Computed values

Formula & System & Functional & Remark & Result \\
\hline
(101)-oriented α-cristobalite SiO$_{2}$ with 4.9 single surface silanol groups per square nanometer & etch step (*O)3SiCl + H2O(g) → (*O)2SiCl(OH) + *OH (H2O breaking the Si-O back bond), 1.63 nm² cell & rev-vdW-DF2//r2SCAN+rVV10 & r2SCAN+rVV10 missed its lab check on barriers; a higher saddle may lie on the way & activation barrier (from the adsorbed state) 1.70 eV \\
bare p(2×2) reconstruction of Ge(100), dimers buckled & reaction H2 → H* + H* (dissociative adsorption), 1.28 nm² cell & rev-vdW-DF2//r2SCAN+rVV10 & r2SCAN+rVV10 missed its lab check on barriers & activation barrier (from the adsorbed state) 0.68 eV; transition-state energy (relative to the separated reactants) 0.63 eV; reverse barrier 1.28 eV; overall barrier (largest rise from any state to a later one) 0.68 eV \\
β-Ga$_{2}$O$_{3}$(010) without adsorbates & reaction NH3 → NH2* + H* (dissociative adsorption), 1.37 nm² cell & HSE06-D3(BJ)//r2SCAN+rVV10 & r2SCAN+rVV10 missed its lab check on barriers & activation barrier (from the adsorbed state) 0.71 eV; transition-state energy (relative to the separated reactants) -1.25 eV; reverse barrier 1.29 eV \\
clean Si(111)-2×2 with adatoms & reaction Sb(CH3)3(g) → Sb(CH3)2* + CH3* (dissociative adsorption; Sb(CH3)2 goes to the Si rest atom and CH3 to the Si adatom) at an adatom and the nearest rest atom (bare Si and bare Si), 1.54 nm² cell & r2SCAN+rVV10 & this method missed its lab check on barriers; a spin crossing wasn't calculated; the path was followed in a higher electronic state; the surface has already gained unpaired spins & activation barrier (from the adsorbed state) 1.04 eV \\